DFT results

With r²SCAN, we obtain for a Ga atom (neighbours O at 1.84, 1.84 and 1.85 Å; nearest metal Ga at 2.98 Å; 1.76 Å from the defect) with the most spin in its sphere at an O vacancy (charge +1; the missing O was bonded to 2 Ga and 1 Zn; nearest metals Ga at 1.8 Å, Ga at 1.8 Å, Zn at 2.4 Å, Ga at 3.9 Å and In at 3.9 Å) in amorphous InGaZnO4 (a-InGaZnO4) (remark: a learned potential made the glass; this form is never the stable one in HSE06) an atomic s spin population ρs in the PAW sphere of 0.045 electrons, a l = 1 projected spin population in the atom's PAW augmentation sphere of 0.076 electrons and a l = 2 spin population in the atom's PAW augmentation sphere of 0.012 electrons.

With ωB97M-V//ωB97X-D3(BJ), we obtain for the gas-phase ligand exchange WCl6 + Al(CH3)3 → W(CH3)Cl5 + Al(CH3)2Cl a κ_Eckart (highest TS, 100 °C) of 1, a κ_Eckart (highest TS, 200 °C) of 1, a κ_Eckart (highest TS, 300 °C) of 1 and a κ_Eckart (highest TS, 400 °C) of 1.

Calculations on neutral aqueous hydrolysis of Ga(OH)2(H2O)–AsH2 (a cluster mimicking GaAs) at the Ga–As bond (neat H₂O, hydrolytic route, 4 added explicit H₂O) with ωB97M-V/C-PCM//B3LYP-D4 (remark: this method missed its lab check; the change with temperature is unreliable; the metal has fewer neighbors than in many solids, so may react far more easily than its film; the metal may hold too few waters; ωB97M-V's barriers on metals are below measured ones) yield a log10 of the pseudo-first-order Eyring rate constant per bond in s⁻¹ at 80 °C in pure water of -1.4 and a log10 of the pseudo-first-order Eyring rate constant per bond in s⁻¹ at 160 °C in pure water of -0.3.

Calculations on an O atom (bonded to 2 In and 2 Zn; 2.89 Å from the defect) at an O vacancy holding two H (charge 0; as two H on metals; the missing O was bonded to 3 In and 1 Ga; nearest metals Ga at 1.9 Å, In at 2.3 Å, In at 2.6 Å, In at 2.6 Å and Ga at 3.3 Å) in non-crystalline In–Ga–Zn oxide with [In]:[Ga]:[Zn] = 2:1:2 with r²SCAN (remark: not checked against measurements; a learned potential made the glass; with the core hole its sign may differ) yield an initial-state chemical shift of the O 1s binding energy from its mean in the defect-free film of 0.17 eV and an initial-state oxygen 1s core-electron binding energy minus that of the same atom without the defect of 0.02 eV.

With HSE06-D3(BJ)//r2SCAN+rVV10, we obtain for the reaction PH2C(CH3)3(g) → PHC(CH3)3* + H* (dissociative adsorption) at neighbouring atoms of two dimers in one row (bare Si and bare Si) on otherwise hydrogen-terminated Si(001) 2x1 surface (2.36 nm² supercell) (remark: r2SCAN+rVV10 missed its lab check on barriers) an activation energy from the adsorbed state of 0.22 eV, a ΔE‡ measured from the infinitely separated reactants of -1.54 eV and a backward reaction barrier of 1.30 eV.

Calculations on a complex of a native C interstitial and Si-site As (C_i–As_Si) in 4H-SiC (4H polytype, charge 0, spin 1/2, on the hexagonal site of Si, about Cs symmetry, nucleus: Si with 5 C at 1.85 to 2.16 Å, 2.16 Å from the atom with the most spin, mean of 2 alike) with r2SCAN on HSE06 geometries yield a N↑ − N↓ in the atom's Voronoi cell of 0.032 electrons.

With transition-state theory on rev-vdW-DF2//r2SCAN+rVV10, we obtain for the reaction As (second layer) + Ge (top layer) → As (top layer) + Ge (second layer) (direct exchange between the top two layers; the two bonded atoms swap places directly, with no adatom or vacancy to help) on clean Ge(001)-(2×1) surface (2.56 nm² supercell) (remark: not checked against measurements) a log10(k/s⁻¹) at 300 °C of 4.1, a log10(k/s⁻¹) at 400 °C of 5.5 and a log10(k/s⁻¹) at 500 °C of 6.5.

With a collision-limit estimate on PBE0-D3(BJ), we obtain for the gas-phase reaction TiMe(NMe2)3 → Ti(NMe2)3 + Me (remark: not checked against measurements) a log10 of the upper limit to the high-pressure-limit rate constant (s⁻¹) at 200 °C of -10.8, a log10 of the upper limit to the high-pressure-limit rate constant (s⁻¹) at 300 °C of -5.8 and a log10 of the upper limit to the high-pressure-limit rate constant (s⁻¹) at 400 °C of -2.3.

With rev-vdW-DF2, we obtain for surface-bound AlH(CH3)Cl on aluminum-terminated Al3Ta(110) a minimum Al-Al bond length between adsorbate and surface of 2.69 Å, a d(Al_ads–Ta_surf), shortest of 2.79 Å, a d(Cl_ads–Al_surf), shortest of 2.40 Å, a d(H_ads–Al_surf), shortest of 1.75 Å, an Al–C bond distance in the adsorbate of 1.98 Å and a C–H bond distance in the adsorbate of 1.10 Å.

Calculations on P21/c monoclinic ZrO2 with 3.12% La and 3.12% Gd cation-site substitution and 1.56% compensating O-site vacancies (zero external stress, random alloy modelled by one Zr30LaGdO63 SQS) with r²SCAN yield a mean strain-clamped static permittivity, electronic plus ionic of 20.6, a lowest principal clamped static permittivity ε^S of 17.3, an intermediate principal value of the clamped static dielectric tensor of 21.7 and an ε_max^S (static, largest principal value) of 22.8.

Calculations on a vacuum-separated HfO2 (101) slab containing 8 cation planes and constructed from the non-centrosymmetric orthorhombic structure (space group Pca2_1) (P along c, 1 F⁻ adsorbed on the P+ surface and 1 F substituting for O on the P− surface per 36 Å²) with r2SCAN+rVV10 (remark: not checked against measurements) yield a film-center polar displacement along the bulk polar direction divided by the bulk polar displacement of 108 %, an in-plane cation–anion polar displacement magnitude δ∥ at the film center of 0.208 Å and a polar displacement of cations relative to anions at the film center, toward the positive surface of 0.229 Å.

With HSE, we obtain for O-site N (N_O) in bixbyite In2O3 (No. 206) (ground-state configuration in each charge state) (remark: the supercell may bias an open shell's anisotropy; it may have changed its form; not checked against measurements) a formation energy relative to the unstrained crystal at -2% biaxial strain in the (001) plane, most stable orientation, defect charge +2, Fermi energy at the valence band edge of 6 meV.

Calculations on a Mo atom (in C8H25MoN4; bonded to 4 N, and to 2 O of the surface) of reacted Mo(NMe2)4 (turned into C8H25MoN4 (with H from the slab, on O)) on SiO2 (amorphous, 4.1 surface OH per nm²) (at a coverage of 0.69/nm²) with r2SCAN on r2SCAN+rVV10 geometries (remark: one small patch, and a learned potential made the glass; the surface is metastable, as it has a lower form; other products may be lower) yield a Mo Bader charge (ground state) of 1.88 e, an atoms-in-molecules (AIM) charge on Mo with the core vacancy present and its charge counted of 1.69 e and an adsorbate Bader electron gain in the core-hole state (overstates charge transfer) of 0.14.

With rev-vdW-DF2, we obtain for PCl3 on the bare copper (111) surface (1.14 intact molecules per nm²) (remark: the same calculation in r2SCAN+rVV10 missed its lab check; at best metastable, as a reacted form is lower in r2SCAN+rVV10) an adsorption energy, negative when adsorption is favourable of -0.89 eV.

Calculations on the gas-phase dissociative ionization e⁻ + Rh(C4H6) → Rh + 1,3-C4H6⁺ + 2 e⁻ (ligand: butadiene) with PBE0-D3(BJ)//ωB97X-D3(BJ) (remark: not checked against measurements; a ground state's spin is unsure; an atom's spin-orbit lowering may be too small) yield a thermodynamic threshold energy at 0 K of 10.72 eV.

With B2GP-PLYP-D3(BJ)//ωB97X-D3(BJ), we obtain for the gas-phase dissociative electron attachment e⁻ + Ge(OH)(dmamp) → Ge(OH)⁻ + dmamp (dmamp: 1-dimethylamino-2-methyl-2-propoxo) (remark: not checked against measurements) a thermodynamic threshold energy at 0 K of 4.17 eV.